Compound, Symmetry, Method, Magnetic moment per atom [Bohr magnetons per atom]
trigonal TiFeAs₂, "P3̄m1, trigonal", DFT-r2SCAN, 0.00